Computed values

Crystal	Space group	Method	Bulk modulus [GPa]
KNaMg2Si4O10F2	C2/m	r2SCAN meta-GGA	74
C4P2F12	P-1	r²SCAN+rVV10	12
inverse Heusler Fe2CoGa	-	r2SCAN meta-GGA	173
Ti6Sn2N	P-3m1	r2SCAN meta-GGA	131
NaPO3	P-1	r2SCAN meta-GGA	49
VMnGa5	Cmmm	r2SCAN meta-GGA	109
TiMoRe2	Fm-3m	r2SCAN meta-GGA	290
Y2SiSe	Cmcm	r²SCAN+rVV10	87
Mg4PtCu	I422	r2SCAN meta-GGA	73
Tm2IrGa3	P63/mmc	r2SCAN meta-GGA	101
TiCoSi	Pnma	r2SCAN meta-GGA	186
Ti2Ta3B6	Cmmm	GGA-PBEsol	279